Computed values

- bare AlN(10-10) surface, C atom (bonded to 2 H, N and C; C-N 1.45 Å, C-C 1.53 Å; one of 3 alike) of intact adsorbed Hf(NEtMe)4, adsorption density 0.59 nm⁻²: PBEsol ΔSCF on r2SCAN+rVV10 geometries (remark: not checked against measurements; partly dissociated, with a bond stretched by over 18%; at best metastable, as a reacted form is lower) C 1s CLS relative to C bonded to 2 H, one N and one C in an isolated Hf(NEtMe)4 molecule 0.18 eV